Compound; Symmetry; Case; Method; Remark; Result
SiGe3N4O2; P1, #1; -; PBE; -; maximum first-shell Si–neighbour separation r_max 1.747 Å
tungsten molybdenum sulfide WMo3S8; Pm, #6; -; LDA; doubtful: it includes the strain energy of another functional's geometry; formation energy per atom -0.88 eV atom⁻¹
manganese iron phosphide MnFeP2; Cm, #8; -; PBE; -; "density of states within about 0.4 eV of the Fermi energy 0.723 states/eV per atom; electron spin polarization in an energy window around EF -14.55 %; largest atomic spin magnetic moment 0.632 Bohr magnetons"
tin silicide Sn3Si; R3m, #160; -; PBE; -; "density 4.952 g cm⁻³; mean distance to the closest neighbouring atom 2.693 Å; lattice parameter a 4.491 Å; lattice constant c 22.13 Å; mean Sn-site bond distance (CN = 4) 2.780 Å"
Ga4P3As; Amm2, #38; -; optB88-vdW; -; formation energy per atom -0.39 eV atom⁻¹
SnSiC2; R3m, #160; -; SevenNet-0 (machine-learned potential); -; formation energy per atom 0.41 eV atom⁻¹
Ga2SeS; P3m1; -; PBE+D3(BJ); -; "lattice parameter a 3.682 Å; lattice constant c 31.20 Å; density 4.542 g cm⁻³; mean distance to the closest neighbouring atom 2.407 Å"
calcium niobium oxide CaNbO3; Pm-3m, #221; under 20 GPa; PET-MAD-S 1.6 (machine-learned potential); without LO-TO splitting; ω_max(Γ) 851 cm^-1
Ga3AlP3As; Cm, #8; (001)-plane biaxial strain: +3%; PBE; -; theoretical electronic band gap 0.93 eV
manganese nickel cadmium carbide Mn3Ni3Cd2C2; P4mm, #99; -; PET-OMat-S (machine-learned potential); without LO-TO splitting; ω_max(Γ) 616 cm^-1
hcp copper; P63/mmc, #194; (0001)-plane biaxial strain: +1%; PBE; without LO-TO splitting; ω_max(Γ) 244 cm^-1
PdCu4Al4Sn intermetallic; Cm, #8; (001)-plane biaxial strain: +1.5%; PBEsol; -; "E_strain 3.959 meV atom⁻¹; avg. in-plane stress (+ = tension) 3.021 GPa"
Cr2PtSe2Te4; P3m1; -; HSEsol; -; magnetic moment 0.59 μ_B/atom
Ce2SnSiO8; I-4m2, #119; (110)-plane biaxial strain: +1%; PBE; -; theoretical minimum direct band gap 1.373 eV
magnesium silver germanide Mg2AgGe; F-43m, #216; -; PET-OMat-S (machine-learned potential); -; formation energy per atom 0.01 eV atom⁻¹
yttrium gallium aluminum nitride YGaAl2N4; P3m1, #156; -; PBE; -; electron effective mass 0.25 m0